Task: estimate the DFT-LDA result for Bi replacing Te (BiTe) (site 1 of 2) in a sheet of GeSb2Se2Te2 (1 in every 8 substituted) (remark: doubtful).
Answer: net magnetic moment of the simulation cell (spin only) 0.000 μB and largest on-site spin moment 0.000 μB

Task: estimate the GGA-PBE result for the (11-20) TaW2MoN4 surface (P3m1, trigonal) (4.3 Å slab).
Answer: average nearest-neighbour interatomic distance 2.079 Å, slab thickness between the outermost nuclei 2.783 Å and separation of the closest pair of atoms 2.021 Å

Task: estimate the r²SCAN result for a neutral Hf vacancy defect (VHf) in SnHfO4 (Cmmm, orthorhombic) (24-atom host supercell).
Answer: net magnetic moment of the simulation cell (spin only) 4 μB and largest on-site spin moment 0.631 μB

Task: estimate the GGA-PBE result for the (100) t-HfO2 surface (5.4 Å slab).
Answer: average nearest-neighbour interatomic distance 2.066 Å, slab thickness between the outermost nuclei 3.912 Å and separation of the closest pair of atoms 2.042 Å

Q: What does GGA-PBEsol give for the (110) half-Heusler MgCuBi surface (4.5 Å slab)?
A: The average nearest-neighbour interatomic distance is 2.600 Å, the slab thickness between the outermost nuclei is 2.460 Å and the separation of the closest pair of atoms is 2.542 Å.

Task: estimate the MACE-MPA-0 (machine-learned potential) result for a neutral Hf vacancy defect (VHf) in HfZr3CN3 (R3m, rhombohedral) (relative to the pure elements, supercell of 32 atoms).
Answer: ΔEf 3.50 eV

Task: estimate the rVV10 result for a sheet of TiFeI6 (R3, rhombohedral) (thickness 1 layer).
Answer: largest on-site spin moment 3.426 μB

Q: What does PBEsol+D3(BJ) give for the (110) zinc blende AlN surface (9.3 Å slab) (remark: doubtful: it includes the strain energy of another functional's geometry)?
A: The γ_surf is 2.86 J/m2.

Task: estimate the PBE+D3(BJ) result for a neutral Se vacancy defect (VSe) (6-fold site) in Sb2SeTe2 (P1, triclinic) (30-atom host supercell).
Answer: calculated gap between the highest occupied and lowest unoccupied levels 0.057 eV

Task: estimate the PBE0@PBE result for the (11-20) Zn2SeTe surface (R3m, rhombohedral) (4.2 Å slab).
Answer: calculated E_gap 3.94 eV
As measured, bulk ZnSe0.5Te0.5 (alloy, F-43m) has a band gap of 2.3 eV.

Q: What does PET-MAD-S 1.6 (machine-learned potential) give for a neutral Se vacancy defect (VSe) in Li2Mg3As2Se (P4/mmm, tetragonal) (relative to the pure elements, supercell of 32 atoms)?
A: The ΔEf is 3.97 eV.

Task: estimate the PET-OMAD-S (machine-learned potential) result for Ta2Nb2C3 (R3m, rhombohedral).
Answer: ΔEf -0.62 eV per atom

Task: estimate the GGA-PBEsol result for the (100) AlNbO4 surface (P21, monoclinic) (4.9 Å slab).
Answer: IP 7.60 eV

Q: What does r²SCAN give for Cd4HgTe5 (Imm2, orthorhombic)?
A: The ΔEf is -0.49 eV per atom.

Q: What does PET-MAD-S 1.6 (machine-learned potential) give for a sheet of BN (P-6m2, hexagonal) (thickness 1 layer) (remark: doubtful: it includes the strain energy of another functional's geometry)?
A: The ΔEf is -1.39 eV per atom.

Q: What does AM05 give for Be3La2As3P (Amm2, orthorhombic) (remark: doubtful: it includes the strain energy of another functional's geometry)?
A: The energy relative to the composition-weighted average of Be3La2P4 and Be3La2As4 in their P-6m2 forms is -0.598 meV atom⁻¹.

Q: What does GGA-PBEsol give for Fe replacing Ga (FeGa) in wurtzite GaAs (1 in every 18 substituted)?
A: The unit-cell parameter a is 4.000 Å, the c-axis lattice parameter is 6.608 Å, the doped-site bond distance d_avg, averaged over the 4 nearest neighbours is 2.378 Å and the relative change in volume per atom is -0.515 %.

Task: estimate the PBE+D3(BJ) result for a sheet of ScBi2SbTe6 (Cm, monoclinic) (2 ML) (remark: doubtful).
Answer: IP 4.51 eV

Task: estimate the r²SCAN result for a neutral Sn vacancy defect (VSn) in cassiterite (SnO2) (24-atom host supercell).
Answer: net magnetic moment of the simulation cell (spin only) 4 μB and largest on-site spin moment 0.574 μB

Q: What does GGA-PBEsol give for zinc blende SiGe (F-43m, cubic)?
A: The ΔEf is 0.02 eV per atom.

Task: estimate the revPBE result for a (100)-oriented surface of stishovite (SiO2) (P42/mnm, tetragonal) (10.5 Å slab).
Answer: EA 3.58 eV
In experiments on SiO2 (amorphous), the electron affinity is 0.9 eV (300 K, approximate).

Q: What does GGA-PBE give for SrCaBr4 (R-3m)?
A: The ρ_calc is 3.801 g/cc, the average nearest-neighbour interatomic distance is 3.118 Å, the unit-cell parameter a is 5.186 Å, the c-axis lattice parameter is 25.17 Å and the mean bond length at the Br site for 4-fold coordination is 3.167 Å.

Task: estimate the SevenNet-l3i5 (machine-learned potential) result for the (100) bronze-phase TiO2 surface (11.6 Å slab) (remark: doubtful: a label or description may not fit the structure that was computed).
Answer: γ_surf 1.27 J/m2
When TiO2 (rutile, P42/mnm) is measured, the mean surface energy is 2.2 J/m² (surface enthalpy).

Task: estimate the GGA-PBE result for neutral antisite Ca on the Sr sublattice (CaSr) in SrCaCu2O4 (P4/mmm, tetragonal) (32-atom host supercell).
Answer: density of states within about 0.4 eV of the Fermi energy 0.192 states/eV per atom

Task: estimate the revPBE+D3(BJ) result for the (11-20) surface of Ge3C (P3m1) (5.4 Å film) (remark: doubtful).
Answer: density of states within about 0.2 eV of the Fermi energy 0.248 states/eV per atom

Task: estimate the GGA-PBEsol result for Hf replacing La (HfLa) in LiLaSnP2 (Pmmm, orthorhombic) (16.7% Hf doping).
Answer: density of states within about 0.4 eV of the Fermi energy 0.324 states/eV per atom

Q: What does GGA-PBEsol give for the (001) surface of δ′-Ti2N (I41/amd) (4.4 Å film)?
A: The vacuum work function is 3.37 eV.

Task: estimate the GGA-PBE result for the (11-20) AuInSn surface (R-3m, rhombohedral) (9.3 Å slab) (remark: doubtful).
Answer: density of states within about 0.2 eV of the Fermi energy 0.321 states/eV per atom

Q: What does GGA-PBE give for the (11-20) surface of Al5AsSb4 (R3m) (8.6 Å film)?
A: The calculated E_gap is 0.75 eV.

Q: What does GGA-PBEsol give for TiSiC2 (P63mc, hexagonal)?
A: The ΔEf is -0.10 eV per atom.

Task: estimate the GGA-PBE result for a neutral As vacancy defect (VAs) (next to 1 Ga and 3 In) in In4GaAs5 (Cm, monoclinic) (30-atom host supercell) (remark: doubtful).
Answer: net magnetic moment of the simulation cell (spin only) 0.304 μB and largest on-site spin moment 0.032 μB

Q: What does GGA-PBE give for the (010) CuInSeS surface (Cc, monoclinic) (4.0 Å slab)?
A: The EA is 3.68 eV.